Calculated properties

CrZnSF5 in P1, Ga substituting for Zn (4-fold site), 1 in 4; r2SCAN meta-GGA; ΔE_sub: -0.89 eV